First-principles data

amorphous Ga-Zn-O with Ga:Zn = 1:2, O atom (bonded to 3 Ga; 2.83 Å from the defect) at an O vacancy with one H 4.0 Å away (charge -1; as H on metal; the missing O was bonded to 1 Ga and 2 Zn; the metals nearest to the vacant site are Zn at 1.4 Å, Zn at 1.7 Å, Ga at 2.1 Å, Ga at 3.1 Å and Zn at 3.2 Å) by HSE06 on r2SCAN geometries (remark: such values missed their lab check; a learned potential made the glass; metals trap two of the electrons, and in HSE06 such forms are almost never as stable as charge +1) → nuclear quadrupole coupling constant C_Q of ¹⁷O 5.87 MHz
otherwise adsorbate-free InP(110) surface, reaction H2(g) + CH3* → H* + CH4(g) (exchange with a surface group; the molecule's H atom bonds to the surface group's C atom, and the rest of the molecule stays on the surface) at a surface In atom, neighbouring P capped by H, 1.47 nm² simulation cell by r2SCAN+rVV10 (remark: not checked against measurements) → activation barrier from the adsorbed state 1.21 eV, transition state energy with respect to the isolated reactants 1.11 eV, reverse barrier height with respect to the products in their adsorbed state 1.46 eV, max(Ej − Ei) over all states i and later states j of the reaction path, including the desorbed state 1.21 eV